DFT results

* the reaction Si2H6* + F* → SiH3SiH2* + HF* on Ru/Si-terminated CsCl-type RuSi(110) precovered with 12.3 F per nm², 0.97 nm² cell: RPBE//rev-vdW-DF2 (remark: not checked against measurements; the surface itself rearranges; the layer rearranges into a lower form than its reference; an adsorbed state may be short-lived; it may split as it lands; a pose with a barely broken bond is lower; an adsorbate has partly split; the layer has a lower arrangement that the search missed; may include a further rebuilding of the surface) ΔE_r (each adsorbed species calculated separately) 1.05 eV
* the reaction cyclo[C(CH3)(O)CHCHCHCH]* → CH3C(O)CHCHCHCH* on Pt(111): RPBE//rev-vdW-DF2 (remark: not checked against measurements) ΔE_r (each adsorbed species calculated separately) -0.45 eV
* splitting of chemisorbed CH2CHNH2 into adsorbed CHCHNH2 and a hydrogen adatom on Al-terminated Ni2Al3(10-11): optB88-vdW//rev-vdW-DF2 (remark: not checked against measurements) ΔE_r (each adsorbed species calculated separately) 0.13 eV
* the reaction Zr(MeCp)* → Zr(cyclo[C(CH2)CHCHCHCH])* + H* on Al-terminated D023-ZrAl3(110): RPBE//rev-vdW-DF2 (remark: this method puts whole depositions too far uphill) ΔE_r (each adsorbed species calculated separately) 0.44 eV
* decomposition of surface-bound CH2CH to surface-bound CH2 and CH on aluminum-terminated NiAl(100): rev-vdW-DF2 (remark: not checked against measurements) ΔE_r (each adsorbed species calculated separately) -0.48 eV
* the reaction Ni(tmeda)Cl2* → Ni(CH3N(CH3)CH2CHN(CH3)CH3)Cl2* + H* on Ni/Si-terminated NiSi(010) (axes b < a < c), tmeda: tetramethylethylenediamine: rev-vdW-DF2 (remark: this method puts whole depositions too far uphill) ΔE_r (each adsorbed species calculated separately) -0.13 eV
* fluorinated bixbyite In2O3(111), with 3.4 F per nm², ligand transfer F* + Al(CH3)3 → CH3* + AlF(CH3)2, which hands CH3 to a top In atom (originally bonded to 3 O and 3 F; already with 2 CH3 in place of as many F; already 2.7 Å from its original site), 1.78 nm² cell: r2SCAN+rVV10 (remark: not checked against measurements; other bonds change too) energy of reaction between the separated reactants and the separated products -0.58 eV, energy change from the separated reactants to the products as adsorbed, desorption not included -3.39 eV, energy of the desorbed gaseous product relative to its adsorbed state 2.81 eV
* reaction Cu(hfac)(cod)* → Cu(CF3C(O)CC(CF3)O)(cod)* + H* on Al/Cu-terminated θ-CuAl2(101), cod: 1,5-cyclooctadiene, hfac: hexafluoroacetylacetonate: RPBE//rev-vdW-DF2 (remark: this method puts whole depositions too far uphill) ΔE_r (each adsorbed species calculated separately) 0.76 eV
* hydroxylated monoclinic ZrO2(-111), with 4.5 bridging OH per nm², reaction O-Zr(C5H5)(NMe2)2* → O-ZrH(C5H5)(NMe2)* + MeN=CH2 (β-hydride elimination; following O-H* + ZrCp(NMe2)3 → O-Zr(C5H5)(NMe2)2* + HNMe2; the grafted Zr is bonded to two O of the surface), 1.33 nm² cell: RPBE//r2SCAN+rVV10 (remark: not checked against measurements) reaction energy with products at infinite separation 0.53 eV, energy of reaction to the adsorbed products (desorption not included) 0.74 eV, energy needed to release the adsorbed product into the gas phase -0.21 eV
* CH3OH(ads) → CH3O(ads) + H(ads) on Mo(321) at a CH2CHCH2 precoverage of 2.7 nm⁻², 1.11 nm² cell: RPBE//rev-vdW-DF2 (remark: not checked against measurements; the layer rearranges into a higher form than its reference, and a lower one may exist) ΔE_r (each adsorbed species calculated separately) -1.49 eV
* a-Si3N4 (NH2 areal density = 4.3 nm⁻², NH areal density = 4.3 nm⁻²), etch step (*N)2(*NH)SiF + HF(g) + H2O(g) → (*N)2SiF2 + *NH2 + H2O(g) (HF breaking the Si-N back bond (to *NH), with H2O as the proton's relay), at the Si that starts bonded to F at 1.61, N at 1.70, N at 1.78 and N at 1.82 Å, whose 1.70 Å bond breaks, 1.16 nm² cell: r2SCAN+rVV10 (remark: not checked against measurements; its edge-sharing tetrahedra may be unusually reactive; one patch of a glass that a learned potential made; one site of one small amorphous model; the surface is metastable, as it has a lower form) net energy change from isolated reactants to isolated products 1.04 eV
* amorphous CaMgSi2O6, reaction Ca-O + NH3 → Ca-NH2 + H-O of one molecule with one Ca-O bond, at one 2.44 Å bond picked as typical, with the attacked Ca bonded to 5 O, and the leaving O to 1 Si, 1 Mg and 2 Ca at angles of 90°, 95° and 123° to the bond: r2SCAN+rVV10 (remark: this method missed its lab check on reaction energies; a learned potential made the glass; other bonds change too; the search is unsure in glasses with a metal) reaction energy relative to the gas-phase molecule and the pristine glass (negative = exothermic) 1.54 eV
* reaction AlCl* + H* → Al* + HCl* on Al/Cu-terminated η2-CuAl(001) (axes b < c < a): optB88-vdW//rev-vdW-DF2 (remark: this method puts whole depositions too far uphill) ΔE_r (each adsorbed species calculated separately) 1.66 eV
* hydroxylated monoclinic HfO2(-111) with 2.3 terminal OH, 2.3 bridging OH and 2.3 H2O per nm², reaction O-H* + AlMe3 → O-AlMe2* + CH4 (first ligand exchange), 1.31 nm² cell: ωB97M-V//r2SCAN+rVV10 (remark: not checked against measurements) E(separated products) − E(separated reactants) -3.06 eV, overall reaction energy at the best site found, separated reactants to separated products -3.28 eV, E_rxn with the gaseous product still adsorbed, relative to the separated reactants -3.37 eV, energy needed to release the adsorbed product into the gas phase 0.31 eV
* reaction SiI2N(CH3)2* → N(CH3)2* + SiI2* on Si/Ti-terminated C54-TiSi2(131) (axes a < b < c): RPBE//rev-vdW-DF2 (remark: not checked against measurements; an adsorbate has partly split) ΔE_r (each adsorbed species calculated separately) -0.12 eV
* glassy Ta2O5, reaction Ta-O + HBr → Ta-Br + H-O of one molecule with one Ta-O bond, at one 1.9 Å bond picked as typical, with the attacked Ta bonded to 6 O, and the leaving O to 3 Ta at angles of 125° and 140° to the bond: r2SCAN+rVV10 (remark: this method missed its lab check on reaction energies; a learned potential made the glass; other bonds change too; the search is unsure in glasses with a metal; the molecule splits at another bond first; the attacked bond doesn't fully break) reaction energy relative to the gas-phase molecule and the pristine glass (negative = exothermic) 2.23 eV
* hydroxylated α-cristobalite SiO2(101) with 4.9 single silanols per nm², reaction O-Zr(C5H5)(NMe2)2* + O3 → O-Zr(C5H5)(NMe2)(NMeCH2-OOOH)* (oxidant's insertion; following O-H* + ZrCp(NMe2)3 → O-Zr(C5H5)(NMe2)2* + HNMe2; the grafted Zr is bonded to one O of the surface), 1.63 nm² cell: r2SCAN+rVV10 (remark: not checked against measurements) E_rxn (product vs. separated reactants) -2.71 eV
* AlN(10-10), with one OH on each top Al and one H on each top N, reaction O-H* + TiCl4 → O-TiCl3* + HCl (first ligand exchange), 0.93 nm² cell: RPBE//r2SCAN+rVV10 (remark: not checked against measurements; other bonds change too) net energy change from isolated reactants to isolated products 0.23 eV, net energy change for adsorption plus surface reaction, starting from separated reactants and excluding product desorption 0.30 eV, energy change on desorption of the product molecule (adsorbed → gas) -0.07 eV
* reaction ScCp3* → Sc(cyclo[CCHCHCHCH])Cp2* + H* on Sc/Si-terminated ScSi(010) (axes c < a < b): RPBE//rev-vdW-DF2 (remark: this method puts whole depositions too far uphill; an adsorbate's ring lies on the surface, and has nearly left its metal) ΔE_r (each adsorbed species calculated separately) -0.37 eV
* the reaction Ir(CH2CHCHCH2)* + O* → Ir* + CH2CHCH(CH2)O* on Ir(100): rev-vdW-DF2 (remark: this method puts whole depositions too far uphill) ΔE_r (each adsorbed species calculated separately) 0.55 eV
* dissociation of adsorbed CHC(O)CHC(O)O into adsorbed CC(O)CHC(O)O and H on Rh(100): optB88-vdW//rev-vdW-DF2 (remark: not checked against measurements) ΔE_r (each adsorbed species calculated separately) 0.04 eV
* HfI* -> Hf* + I* on Hf/N-terminated HfN (100): RPBE//rev-vdW-DF2 (remark: this method puts whole depositions too far uphill) ΔE_r (each adsorbed species calculated separately) 0.43 eV
* H2O* → OH* + H* on Ru(0001) with 1.9 nm⁻² of preadsorbed 1,3-cyclohexadiene, 1.59 nm² cell, chd: 1,3-cyclohexadiene: optB88-vdW//rev-vdW-DF2 (remark: not checked against measurements) ΔE_r (each adsorbed species calculated separately) -0.58 eV
* reaction HfCpCl2* → HfCl2* + (Cp)* on Si-terminated HfSi(210) (axes b < c < a): r2SCAN+rVV10//rev-vdW-DF2 (remark: this method puts whole depositions too far uphill) ΔE_r (each adsorbed species calculated separately) 1.03 eV
* dissociation step *SiI2CH3 → *CH3 + *SiI2 on the (0001) facet of Ti5Si3 terminated by both Si and Ti: r2SCAN+rVV10//rev-vdW-DF2 (remark: not checked against measurements; run without spin, with rev-vdW-DF2's change with spin added; the program warned about an electronic state) ΔE_r (each adsorbed species calculated separately) -0.56 eV
* AlHCl(ads) → AlH(ads) + Cl(ads) on RuAl(110) with mixed Al/Ru termination: optB88-vdW//rev-vdW-DF2 (remark: this method puts whole depositions too far uphill) ΔE_r (each adsorbed species calculated separately) 0.69 eV
* glassy SrTiO3, reaction Sr-O + HCl → Sr-Cl + H-O of one molecule with one Sr-O bond, at one 2.66 Å bond picked for a low transition state, with the attacked Sr bonded to 7 O, and the leaving O to 1 Ti and 3 Sr at angles of 81°, 107° and 136° to the bond: PBE0-D3(BJ) on r2SCAN+rVV10 geometries (remark: the same calculation in r2SCAN+rVV10 missed its lab check on reaction energies; a learned potential made the glass; other bonds change too; the search is unsure in glasses with a metal; the molecule falls apart with no barrier) reaction energy relative to the gas-phase molecule and the pristine glass (negative = exothermic) -2.04 eV
* Cl-terminated Ge(001)-(2×1), reaction Sn (second layer) + Ge (top layer) → Sn (top layer) + Ge (second layer) (direct exchange between the top two layers; the two bonded atoms swap places directly, with no adatom or vacancy to help), 2.56 nm² cell: r2SCAN+rVV10 (remark: not checked against measurements) reaction energy (negative = exothermic) -0.23 eV
* amorphous HfAl2O5, reaction Al-O + HCl → Al-Cl + H-O of one molecule with one Al-O bond, at one 1.85 Å bond picked as typical, with the attacked Al bonded to 4 O, and the leaving O to 3 Al at angles of 119° and 121° to the bond: PBE0-D3(BJ) on r2SCAN+rVV10 geometries (remark: the same calculation in r2SCAN+rVV10 missed its lab check on reaction energies; a learned potential made the glass; other bonds change too; the search is unsure in glasses with a metal; the molecule falls apart with no barrier; includes a lasting rearrangement of the glass) reaction energy relative to the gas-phase molecule and the pristine glass (negative = exothermic) 1.42 eV
* Si(100)-(2×1), with one F on each dimer atom, etch step (*Ge)(*Si)(*SiF)SiF + F(g) → (*Si)(*SiF)SiF2 + *Ge• (F• breaking the Si-Ge back bond, from the Si side; Ge in place of one of the site's Si neighbours), 1.18 nm² cell: rev-vdW-DF2//r2SCAN+rVV10 (remark: not checked against measurements; its electronic state is in doubt) product energy with respect to the separated reactants -4.01 eV
* glassy SnO2, reaction Sn-O + H2O → Sn-OH + H-O of one molecule with one Sn-O bond, at one 2.04 Å bond picked as typical, with the attacked Sn bonded to 7 O, and the leaving O to 3 Sn at angles of 109° and 133° to the bond: r2SCAN on r2SCAN+rVV10 geometries (remark: the same calculation in r2SCAN+rVV10 missed its lab check on reaction energies; a learned potential made the glass; other bonds change too; the search is unsure in glasses with a metal) reaction energy relative to the gas-phase molecule and the pristine glass (negative = exothermic) 1.24 eV
* otherwise bare GaSb(110), reaction CH3* + H* → CH4(g) (recombinative desorption) at two top atoms that face each other across a trough (Ga-CH3 and Sb-H), 1.58 nm² cell: r2SCAN+rVV10 (remark: not checked against measurements) reaction energy with products at infinite separation -0.74 eV, energy of reaction to the adsorbed products (desorption not included) -0.92 eV, energy needed to release the adsorbed product into the gas phase 0.18 eV